DFT results

When (100) cleavage with Be replacing Mo atoms at the fracture plane in molybdenum (Mo) in Im-3m (2.52 Be per nm² or 1 per 4 primitive cells of the plane, neutral cell, cut between atomic planes 1.58 Å apart) is calculated with r2SCAN meta-GGA (remark: r2SCAN probably overstates the clean faces' magnetism), the traction (at a rigid opening of 0.25 Å) is 28.7 GPa, the traction (at a rigid opening of 0.45 Å) is 38.5 GPa, the traction (at a rigid opening of 0.65 Å) is 40.7 GPa, the traction (at a rigid opening of 0.9 Å) is 37.6 GPa, the traction (at a rigid opening of 1.4 Å) is 25.7 GPa and the traction (at a rigid opening of 2.2 Å) is 11.1 GPa.

When the reaction Ru(C2H5)Cp(CO)2* → RuCp(CO)2* + C2H5* on Ru(10-15) precovered with 8.9 O per nm² (1.69 nm² cell) is calculated with harmonic transition-state theory on optB88-vdW//rev-vdW-DF2 (remark: the same calculation in rev-vdW-DF2 missed its lab check on clean surfaces' barriers; the layer rearranges into a higher form than its reference, and a lower one may exist; the layer has a lower arrangement that the search missed; the program warned about an electronic state; the search may have missed a lower arrangement of the layer; may be too fast, as any rise to the separated fragments isn't counted), the log10 of the forward rate constant in s⁻¹ (200 °C) is 2.5, the log10 of the forward rate constant in s⁻¹ (300 °C) is 4.6 and the log10 of the forward rate constant in s⁻¹ (400 °C) is 6.0.

We ran DFT (PBEsol) on the band of the O-H stretch of hydrogen-bonded OH bonded to Si (the higher in wavenumber of 2 such; one mode per cell) at the reacting site after the step O-SiMe3* + SiH2(NEt2)2 → O-SiH2(NEt2)* + SiMe3(NEt2) (earlier: SiMe3(NMe2) binds at O-H and loses NMe2 as HNMe2) on α-cristobalite SiO2(101) with a single-silanol density of 4.9 nm⁻² (1.6 nm² cell) (remark: such values missed their lab check in r2SCAN+rVV10; the product may have lower forms) and found that its harmonic wavenumber is 3254 cm-1.

When H_i near the SiO2/GaN(1-100) interface (5.3 Å into the GaN from interface 1, bonded to 1 N at charge +1, bonded to 3 Ga at charge -1) is calculated with HSE06 hybrid DFT (remark: one site in one model; one charge is only metastable; its depth differs with its charge; this method missed its lab check), the transition level above valence band of GaN (+1/0) is 3.64 eV, the transition level below conduction band of GaN (+1/0) is -0.43 eV, the transition level above valence band of amorphous SiO2 (+1/0) is 4.53 eV and the transition level below conduction band of amorphous SiO2 (+1/0) is 2.94 eV.